Calculated properties

With DFT-PBEsol, we obtain for MgZn3SeSTe2 (C2, no. 5) an energy of formation of -0.66 eV per atom. Calculations on Sc2InS (R3m, no. 160) with r2SCAN+SOC yield an energy of formation of -1.31 eV per atom.